Simulation summary

With r²SCAN, we obtain for Li2BaSiTe4 [I-42m] a ΔHf of -1.06 eV/atom.
With r2SCAN+rVV10, we obtain for CsHgCl3 [I4/mmm] a ΔHf of -1.50 eV/atom.
With r²SCAN, we obtain for CeRuC2 [Amm2] a ΔHf of -0.26 eV/atom.
With r²SCAN, we obtain for Ba2Nb5O8N [P4/mmm] a ΔHf of -2.66 eV/atom.